Simulation summary

GGA-PBEsol gives hexagonal La2Sm3CuBi3 (P6_3/mcm) a PBEsol energy gap between non-f states at the valency found in the Hubbard-I limit of 0.0 eV.
GGA-PBEsol predicts that rhombohedral GdLuFe4 (R-3m) has a PBEsol energy gap between non-f states at the valency found in the Hubbard-I limit of 0.0 eV.
GGA-PBEsol gives EuGaAlS4 (Ama2) a PBEsol energy gap between non-f states at the valency found in the Hubbard-I limit of 3.1 eV.
GGA-PBEsol predicts that tetragonal EuSb2O4Br (P4/mmm) has a PBEsol energy gap between non-f states at the valency found in the Hubbard-I limit of 0.6 eV.
GGA-PBEsol predicts that Eu2SiO4 (C2/m) has a PBEsol energy gap between non-f states at the valency found in the Hubbard-I limit of 3.9 eV.
GGA-PBEsol gives tetragonal Eu2O2(SO4) (I-42m) a PBEsol energy gap between non-f states at the valency found in the Hubbard-I limit of 5.1 eV.
GGA-PBEsol gives rhombohedral NaEuS2 (R-3m) a PBEsol energy gap between non-f states at the valency found in the Hubbard-I limit of 2.1 eV.
GGA-PBEsol gives tetragonal EuPt2Al2 (I4/mmm) a PBEsol energy gap between non-f states at the valency found in the Hubbard-I limit of 0.0 eV.
GGA-PBEsol predicts that monoclinic Sm2O3 has a PBEsol energy gap between non-f states at the valency found in the Hubbard-I limit of 3.6 eV.
GGA-PBEsol predicts that Yb2O3 (C2/m) has a PBEsol energy gap between non-f states at the valency found in the Hubbard-I limit of 4.1 eV.
GGA-PBEsol gives cubic Ca3SmMgCu (F-43m) a PBEsol energy gap between non-f states at the valency found in the Hubbard-I limit of 0.0 eV.
GGA-PBEsol gives tetragonal SmBiS (P4/nmm) a PBEsol energy gap between non-f states at the valency found in the Hubbard-I limit of 0.0 eV.
GGA-PBEsol gives monoclinic U2W2C3 (C2/m) a PBEsol energy gap between non-f states at the valency found in the Hubbard-I limit of 0.0 eV.
GGA-PBEsol predicts that aragonite-type EuBO3 has a PBEsol energy gap between non-f states at the valency found in the Hubbard-I limit of 4.6 eV.
GGA-PBEsol gives cubic YbVO4 (F-43m) a PBEsol energy gap between non-f states at the valency found in the Hubbard-I limit of 3.6 eV.
GGA-PBEsol gives orthorhombic Sm2Bi (Pnma) a PBEsol energy gap between non-f states at the valency found in the Hubbard-I limit of 0.0 eV.
GGA-PBEsol predicts that cubic GdMgAg2 (Fm-3m) has a PBEsol energy gap between non-f states at the valency found in the Hubbard-I limit of 0.0 eV.
GGA-PBEsol predicts that rhombohedral LiEuZn3O5 (R3m) has a PBEsol energy gap between non-f states at the valency found in the Hubbard-I limit of 1.3 eV.
GGA-PBEsol gives orthorhombic Eu2O2(CO3) (Cmcm) a PBEsol energy gap between non-f states at the valency found in the Hubbard-I limit of 4.1 eV.
GGA-PBEsol gives orthorhombic NaEuO(SO4) (Cmme) a PBEsol energy gap between non-f states at the valency found in the Hubbard-I limit of 4.4 eV.
GGA-PBEsol predicts that NaEuMo2O8 (I-4m2) has a PBEsol energy gap between non-f states at the valency found in the Hubbard-I limit of 3.5 eV.
GGA-PBEsol gives SmScSb (I4/mmm) a PBEsol energy gap between non-f states at the valency found in the Hubbard-I limit of 0.0 eV.
GGA-PBEsol predicts that rhombohedral LiEuS2 (R-3m) has a PBEsol energy gap between non-f states at the valency found in the Hubbard-I limit of 1.6 eV.